DFT results

Within r2SCAN, Hf3Ni4As4 (Pm, no. 6) (temperature: 300) is found to have a Γ_4ph/Γ_total of heat-carrying phonons at 300 K (r2SCAN, BTE) of 3.1 % and a phonon mean free path at 50% cumulative lattice thermal conductivity at 300 K (BTE, r2SCAN) of 50.7 nm.
Within r2SCAN, Sc12Co6Al (Im-3) (temperature: 300) is found to have a Γ_4ph/Γ_total of heat-carrying phonons at 300 K (r2SCAN, BTE) of 4.3 % and a phonon mean free path at 50% cumulative lattice thermal conductivity at 300 K (BTE, r2SCAN) of 39.6 nm.